{"formula": "polar orthorhombic (Pca21) ZrO2 with uncompensated vacancies on 1.56% of the O sites", "case": "(001) film at -2% biaxial strain, Zr32O63 cell, uniform polarization reversal with the polar and spacer layers swapping roles", "xc": "DFT (r2SCAN)", "remark": "the same calculation in r2SCAN+rVV10 missed its lab check; real films switch at far lower fields", "E_c (intrinsic, max. path slope, forward) [MV/cm]": 10.6, "intrinsic coercive field from the maximum slope of the switching path, backward [MV/cm]": 9.1}
{"formula": "polar orthorhombic (Pca21) Hf0.5Zr0.5O2 with Sr on 3.12% of the cation sites and compensating vacancies on 1.56% of the O sites", "case": "(111)-oriented film at -3% epitaxial strain, biaxial, one Zr16Hf15SrO63 special quasirandom structure, uniform switching through the Pbcm phase, oxygen ions passing through the cation planes", "xc": "DFT (r2SCAN)", "remark": "the same calculation in r2SCAN+rVV10 missed its lab check; real films switch at far lower fields", "E_c (intrinsic, max. path slope, forward) [MV/cm]": 15.7, "intrinsic coercive field from the maximum slope of the switching path, backward [MV/cm]": 19.0}